First-principles data

When Be1 H4 Li2 [I4̄] is calculated with r2SCAN (remark: without LO-TO splitting), the highest Γ-point phonon frequency is 1666 cm-1.
When Ge1 Li2 Pb1 S4 [I4̄2m] is calculated with r2SCAN (remark: without LO-TO splitting), the highest Γ-point phonon frequency is 391 cm-1.
When Ba3 S4 Sn1 [R3m] is calculated with r2SCAN (remark: without LO-TO splitting), the highest Γ-point phonon frequency is 234 cm-1.
We ran r2SCAN on perovskite PrScO₃ (remark: without LO-TO splitting) and found that its highest Γ-point phonon frequency is 670 cm-1.
We ran r2SCAN on Ca8 F12 O40 Si19 [P2] (remark: without LO-TO splitting) and found that its highest Γ-point phonon frequency is 1224 cm-1.
When Cu1 Lu1 Se2 [P3m1] is calculated with r2SCAN (remark: without LO-TO splitting), the highest Γ-point phonon frequency is 215 cm-1.
We ran r2SCAN on Na3 Nb1 O4 [R3m] (remark: without LO-TO splitting) and found that its highest Γ-point phonon frequency is 787 cm-1.
When Ba1 F6 Mg2 [Fm3̄m] is calculated with HSE06 (remark: without LO-TO splitting), the highest Γ-point phonon frequency is 507 cm-1.